gaseous HN3, name: hydrazoic acid / ωB97X-D3(BJ) / algebraically smallest Hirshfeld (stockholder) charge on an individual N atom not attached to H -0.09 e / max. Hirshfeld charge per N atom bearing no H 0.16 e / net Hirshfeld charge on the NH fragment -0.07 e
Ge substituting for Cu at the Σ5 (210)[001] symmetric tilt grain boundary in fcc Cu, one Ge atom per 0.14 nm² of boundary, pulled along its normal at 0 K with the lateral lattice held, 30-site bicrystal 3.6 Å across at its narrowest with boundaries 12 Å apart, strain counted from the clean bicrystal's length, tension positive / DFT-r2SCAN / normal stress σ_n (ε = 0%) -3.8 GPa / normal stress σ_n (ε = 3%) 2.3 GPa / normal stress σ_n (ε = 6%) 7.5 GPa / normal stress σ_n (ε = 9%) 11.5 GPa / normal stress σ_n (ε = 12%) 13.8 GPa / normal stress σ_n (ε = 13.5%) 13.8 GPa
magnesium aluminum oxide spinel (Fd-3m), Na_Al defect / DD-RSH-CAM / highest stable defect charge state 2 e / minimum stable charge q_min -2 e
rock-salt MgO with 1 Be for Mg in 16 formula units, (111) film at +2% biaxial strain, space group Cm, pseudocubic axes a ≤ b ≤ c / DFT-PBEsol (remark: the same calculation in PBEsol on the r2SCAN+rVV10 structure missed its lab check) / optical relative permittivity parallel to a 3.23 / b-axis optical permittivity 3.24 / ε_∞ along c 3.24